Simulation summary

Q: What does r2SCAN+D3(BJ) give for W3Mo2S10 in Cm?
A: The volume is 17.9 Å³ per atom.